DFT results

r2SCAN gives the (110) facet of Mg3Zn2In [P4/mmm, no. 123] (9.2 Å film) a γ_surf of 0.76 J/m².

PBEsol gives ordered Mg0.4Cd0.4Hg0.2Se0.2Te0.8 [C2, no. 5] a ΔE_f of -0.56 eV/atom.